DFT results

At the rev-vdW-DF2//r2SCAN+rVV10 level, the reaction [O]* + MoCl5 → Cl* + [O]MoCl4 at a full inhibitor layer of butanoic acid (bound by nPrCOOH → C4H7O* + O* + ½ H2; 3.9 per nm²) on clean Mo(110) surface (1.54 nm² cell) (remark: not checked against measurements) shows an ETS − E(separated reactants) of -0.11 eV, a final-state energy with products adsorbed, relative to reactants at infinite separation of -1.20 eV and a reaction energy to the fully separated products, referenced to the separated reactants of -0.02 eV. According to transition-state theory on optB88-vdW//r2SCAN+rVV10, the reaction [C11H19O2]* + HfCp(NMe2)3 → NMe2* + [C11H19O2]Hf(C5H5)(NMe2)2* (HfCp(NMe2)3 = (cyclopentadienyl)tris(dimethylamido)hafnium) at a full inhibitor layer of 2,2,6,6-tetramethyl-3,5-heptanedione (enol) (bound by Hthd + OH* → C11H19O2* + H2O; 1.7 per nm²), less one molecule per cell, on amorphous HfO2 with 6.7×10¹⁴ OH/cm² (1.19 nm² cell, gas at 10 Pa) (remark: not checked against measurements; from a constrained structure, not a true saddle; one patch of a glass that a learned potential made; with estimated vibrations) has a log10[k(250 °C)/s⁻¹] for the adsorbed precursor state reacting of -14.9. According to r2SCAN+rVV10, AlMe2Cl adsorbed on β-Si3N4(0001) with 6.0 OH and 6.0 NH per nm² (coverage 0.67 per nm², intact) (remark: not checked against measurements; counts from the monomer, though the vapour can be largely dimers; the surface is metastable, as it has a lower form; a bond of the surface opens) has an adsorption energy E_ads (negative = exothermic) of -1.60 eV. According to RPBE, an Cu vacancy in the (331) surface of fcc Cu (ideal cut) (remark: not checked against measurements) has a formation energy E_f, bulk reference of 0.24 eV. At the r2SCAN+rVV10 level, the 6-cation-layer brookite TiO2(100) slab in vacuum (indexed on a 9.2 × 5.4 × 5.1 Å cell, with 1 NH3 taken up on each face per 28 Å² cell) (remark: not checked against measurements; these methods wrongly put other TiO2 phases below rutile) shows an energy above the bulk rutile polymorph (P42/mnm) plus free NH3 at 0 K of 125.8 meV per cation and an E_bulk(parent crystal) − E_bulk(rutile, P42/mnm) of -15.8 meV per cation. At the transition-state theory on HSE06-D3(BJ)//r2SCAN+rVV10 level, the reaction MoF6 → MoF5* + F* on bare noncrystalline Al2O3 (1.11 nm² cell, gas at 10 Pa) (remark: r2SCAN+rVV10 missed its lab check on sticking probabilities; a higher saddle may lie on the way; one patch of a glass that a learned potential made; the adsorbed molecule has a nearly broken bond; the product can fall back, so it assumes a further step that takes 1 s) shows a log10 of the net rate per site in s⁻¹ at 150 °C, ignoring competing reactions of 2.4, a log10 of the net rate per site in s⁻¹ at 250 °C, ignoring competing reactions of 2.2, a log10 of the net rate per site in s⁻¹ at 350 °C, ignoring competing reactions of 2.1 and a log10 of the net rate per site in s⁻¹ at 450 °C, ignoring competing reactions of 2.1. According to detailed balance with unit sticking on r2SCAN+rVV10//rev-vdW-DF2, CH2NH adsorbed on Ru(0001) (remark: the same calculation in rev-vdW-DF2 missed its lab check on binding energies) has a desorption rate constant at 200 °C, log10(k/s⁻¹) of -4.5, a desorption rate constant at 300 °C, log10(k/s⁻¹) of -0.6 and a desorption rate constant at 400 °C, log10(k/s⁻¹) of 2.1. According to r2SCAN, a Ga atom (bonded to 4 O and 1 H; to 5 O without the defect; 1.70 Å from the defect) at an O vacancy holding one H (charge -1; as H on metal; the missing O was bonded to 2 In and 2 Ga; nearest metals Ga at 2.0 Å, In at 2.1 Å, In at 2.2 Å, Ga at 2.2 Å and In at 3.5 Å) in amorphous In-Ga-Zn oxide (In:Ga:Zn = 3:2:1) (remark: such values missed their lab check; a learned potential made the glass; metals trap two of the electrons, and in HSE06 such forms are almost never as stable as charge +1) has a C_Q (e²qQ/h) of ⁷¹Ga of -9.9 MHz and an EFG tensor asymmetry of 0.60. At the r2SCAN level, the (H_i + P_Si) complex in hafnon (HfSiO4) (charge 0, Cs symmetry, local vibrational mode: the 3rd highest of 6, a bend or wag of H across its bond to P) (remark: may lie within the host's longitudinal optical band) shows a harmonic wavenumber of 1131 cm^-1. According to HSE06 on r2SCAN geometries, interstitial W at the 30° Shockley partial in Si (Fd-3m) (Burgers vector 1/6⟨112⟩, line along ⟨110⟩, glide plane (111), core structure: glide set, with its core atoms paired along the line, one defect per 15.4 Å of line) (remark: the same calculation in r2SCAN missed its lab check) has a defect–dislocation binding energy at EF = EV + 0.16 eV, positive for attraction of 0.19 eV and a defect–dislocation binding energy at EF = EV + 1.11 eV, positive for attraction of 0.15 eV. At the LC-ωPBE-D3(BJ)/SMD//B3LYP-D4 with no outer waters level, the coordination change from octahedral [ScF4(H2O)2]⁻ to trigonal bipyramidal [ScF4(H2O)]⁻ in aqueous medium (spin multiplicity 1 for both) (balanced by liquid water) (remark: not checked against measurements) shows a standard free energy change ΔG° at 25 °C of 2.5 kJ mol⁻¹. According to r2SCAN, diffusion of the Ni self-interstitial along the Σ11 (113)[1-10] symmetric tilt grain boundary in fluorite NiSi2 (remark: not checked against measurements; the defect's lowest form includes an antisite, and might come apart) has a barrier height for diffusive migration along [1-10] of 0.67 eV. At the ωB97M-V/SMD//B3LYP-D4 with 12 explicit outer waters and a learned potential's vibrations level, the aqueous conversion of [Ca(C4H4O6)(H2O)5] (dodecahedral, singlet, ligand bound by 2 alcohol OH and 1 carboxyl O, protonated at coordinated alcohol O ×2) to [Ca(C4H4O6)(H2O)6] (dodecahedral, singlet, ligand bound by 2 carboxyl O, protonated at alcohol O ×2) (balanced by liquid water; ligand, in any protonation state: L-tartrate) (remark: not checked against measurements; unsure by about 10 kJ/mol) shows a standard free energy change ΔG° at 25 °C of 22.0 kJ mol⁻¹. At the DD-PBE0 on HSE06 geometries level, the Ga_Sn defect in rutile SnO2 (charge +1, spin 1, about C2v symmetry, nucleus: Sn with 6 O at 2.01 to 2.19 Å, 2.19 Å from the atom with the most spin, mean of 2 alike) shows a ∫(ρ↑ − ρ↓) dV over the atom's Voronoi cell of -0.006 electrons. According to harmonic transition-state theory on rev-vdW-DF2, the reaction Ni(C2H5)Cl* + H* → NiCl* + C2H6* on the Al/Ni-terminated NiAl(110) surface (remark: this method missed its lab check on barriers; the saddle is only one stage's, and another may be higher; DFT didn't follow the whole path) has a log10 k_fwd (s⁻¹ per site, unit coverages) at 200 °C of 9.2, a log10 k_fwd (s⁻¹ per site, unit coverages) at 300 °C of 9.9, a log10 k_fwd (s⁻¹ per site, unit coverages) at 400 °C of 10.4 and a 300 °C reverse rate constant per site at unit coverages, log10(k/s⁻¹) of 7.7. At the r2SCAN level, the tetragonal polymorph of HfO2 (P42/nmc) with cerium replacing 12.5% of the host cations (clamped to the polar phase's (001) plane at 0% biaxial strain, in its own lowest orientation, one quasi-random Hf28Ce4O64 cell) (remark: the same calculation in r2SCAN+rVV10 missed its lab check; the tetragonal cell is distorted, and is tetragonal only on average) shows a mean strain-clamped static permittivity, electronic plus ionic of 37.6, a clamped out-of-plane static dielectric constant with the c axis lying in the film plane of 42.0, a minimum principal static dielectric constant (clamped, constant strain) of 21.8, an intermediate principal low-frequency dielectric constant at constant strain, ionic plus electronic of 36.2 and a largest eigenvalue of the static dielectric tensor at fixed strain of 54.6. According to LC-ωPBE-D3(BJ)/SMD//B3LYP-D4, the aqueous oxidation of the Si-H bond of SiH(SiH3)2-H (a cluster model of silicon) by H2O2 with H3O⁺ (3 further explicit waters, etchant at 1 mol/L, its parts already together, one-step oxidation) (remark: this method missed its lab check) has a Gibbs free energy barrier at 25 °C (largest rise from the reactants or any preceding minimum) of 164.5 kJ mol⁻¹ and a common logarithm of the transition-state theory (TST) rate per bond per second with 1 molar pre-associated etchant at 25 °C of -16.0. At the r2SCAN ΔSCF on HSE06 geometries level, a Si atom (bonded to 1 O at 1.63 Å and 3 Si at 2.31 to 2.35 Å; bonded to the added O; 1.1 Å into the Si from the interface) at a Si dangling bond (backed by three Si, a model of the Pb1 centre) with added OH (charge 0; 0.1 Å into the amorphous Si4O5N2 from the interface) in a stack of Si4O5N2 on Si(001) (remark: atoms' shifts narrowly missed their lab check; one small model of the interface; the frozen core made Si's shifts 12% too large in test molecules) shows a ΔEB(Si 2p) referenced to the mean EB inside the Si without the defect of 0.51 eV. According to rev-vdW-DF2//r2SCAN+rVV10, EtOH adsorbed on fluorinated β-Ga2O3(010), with 2.9 terminal F and 8.7 bridging F per nm² (coverage 0.73 per nm², intact) (remark: not checked against measurements; the surface is metastable, as it has a lower form) has an adsorption energy E_ads (negative = exothermic) of -1.69 eV. At the LAK + Boltzmann transport with a constant mean free path level, ZrBe2 (P6/mmm) (r2SCAN structure) (remark: not checked against measurements; the lattice has imaginary phonons at 295 K in one or more functionals) shows a transverse orbital magnetoresistance Δρ/ρ at Bλ = 100 T nm (averaged over three axes) of 0.27 %, a transverse orbital magnetoresistance Δρ/ρ at Bλ = 1000 T nm (averaged over three axes) of 12 %, an orbital LMR at B × MFP = 100 T nm (mean of three axes) of 0.10 % and an orbital LMR at B × MFP = 1000 T nm (mean of three axes) of 4.0 %. At the r2SCAN ΔSCF on r2SCAN+rVV10 geometries level, a Cl atom (in ClMoO2; bonded to Mo, and to Ti of the surface) of reacted MoO2Cl2 (split into ClMoO2 (on Si and Ti) and Cl (on Ti)) on pristine C54 TiSi2(001) (coverage 0.64 per nm²) (remark: its lab check passed, but had no case like this; the thin slab distorts; the surface is metastable, as it has a lower form; other products may be lower) shows a Cl 2p3/2 core-electron binding energy (CEBE) from EF on a scale anchored to one measured line of 199.18 eV. According to LDA, wurtzite GaN alloyed with Mg and Ti at 8.33% and 8.33% of the cation sites, respectively (stress-free, one quasi-random Ga40Mg4Ti4N48 cell) (remark: not checked against measurements) has a longitudinal acoustic velocity along c (open circuit) of 7.82 km/s. According to CCSD(T)//ωB97X-D3(BJ), the gas-phase DEA reaction V(O)H + e⁻ → VH⁻ + O (remark: not checked against measurements; some of this molecule's thresholds have a large triples correction) has a thermochemical reaction threshold ΔE(0 K) of 5.96 eV. At the PBE0-D3(BJ)//ωB97X-D3(BJ) level, the gas-phase dissociative ionization e⁻ + Ti(OEt)3 → Ti(OEt)2⁺ + OEt + 2 e⁻ (remark: not checked against measurements; a structure keeps a stray imaginary mode) shows a thermochemical reaction threshold ΔE(0 K) of 10.67 eV. At the BEEF-vdW + harmonic transition-state theory on rescaled rev-vdW-DF2 geometries and vibrations level, inward diffusion of H at the Pt(111) surface (the most weakly bound atom of an adsorbed layer of 14.8 H atoms/nm² (7 per cell), with the others left on the surface, from its most stable site on the surface to that up to 2.15 Å deep, no tunneling) (remark: not checked against measurements) shows a log₁₀ k (T = 200 °C, k in s⁻¹) of 4.0, a log₁₀ k (T = 300 °C, k in s⁻¹) of 5.5 and a log₁₀ k (T = 400 °C, k in s⁻¹) of 6.7. According to r2SCAN+rVV10, single Zr atom on freestanding 1T-SnS2 monolayer with one S vacancy in the top S layer (remark: not checked against measurements; may not be converged; a trap on the path costs more to leave; from below, a trap on the path costs more to leave; the highest hop lies on one face, not in the crossing) has an out-of-plane diffusion barrier across the sheet from the top side, from the landing site of 0.59 eV and a through-layer migration barrier for an atom landing on the lower face, relative to its landing site of 1.36 eV. According to spin-polarized r2SCAN+rVV10 on geometries relaxed without spin, a shorted capacitor of polar (Pca21) Hf0.5Zr0.5O2 (111) between N-ended VN(111) electrodes (6 cation planes thick, ordered alloy, rock-salt VN strained to fit the film, abrupt single-domain model, polarization counted from cubic fluorite) (remark: the same calculation in r2SCAN+rVV10 missed its lab check; the electrode is strained by up to 6.9%; an electrode reconstructed; includes any change in the interface's bonding) has a change in electron Schottky barrier height on polarization reversal (P away from minus toward the electrode) of 0.16 eV. At the HSE06 level, a Ge dangling bond backed by two Si and one Ge near the interface of SiO2 on relaxed Si0.5Ge0.5(001) (1.4 Å into the Si0.5Ge0.5 from interface 1, total charge 0, reaction: Ge-H → bare Ge + H in a nearby bond) (remark: one path at one site in one model; this method missed its lab check) shows an Ea,fwd of 2.21 eV, an activation energy of the reverse reaction of 0.57 eV and a reaction energy of 1.65 eV. At the r2SCAN level, an H on metal at an O vacancy holding one H (charge -1; with two electrons trapped on metals) in amorphous ternary oxide containing gallium and zinc in a mole ratio of 1 to 1 (remark: such values missed their lab check, which had only other elements; a learned potential made the glass; most sites are probably less stable than at charge +1) shows a ²H quadrupole coupling e²qQ/h (C_Q), average magnitude over 6 sites of 0.068 MHz, a smallest ²H NMR quadrupolar coupling magnitude C_Q in a set of 6 sites of 0.049 MHz, a ²H nuclear quadrupole coupling constant C_Q (absolute value, maximum over 6 sites) of 0.090 MHz and a 1σ dispersion in the magnitude of C_Q (e²qQ/h) for ²H over 6 sites of 0.015 MHz. At the RPBE//rev-vdW-DF2 level, SiH2CH2CHCH2 on MnP-type RhSi(011), Si-terminated, in the b < a < c axis setting (remark: the same calculation in rev-vdW-DF2 missed its lab check) shows a formation energy relative to CH4(g), SiH4(g) and H2(g) of 2.73 eV. At the ωB97X-D3(BJ) level, the gas-phase protolysis Ru(C2H5)Cp(CO)2 + HI → RuCpI(CO)2 + C2H6 shows an entropy of reaction at 298 K and 1 bar of 5.4 J/(mol K) and a ΣZPE(products) − ΣZPE(reactants) of 11.6 kJ mol⁻¹. According to ωB97M-V//ωB97X-D3(BJ), the gas-phase dissociative ionization e⁻ + ZrCl4(PMe3) → ZrCl3(PMe3)⁺ + Cl + 2 e⁻ (remark: not checked against measurements) has a thermochemical reaction threshold ΔE(0 K) of 10.60 eV.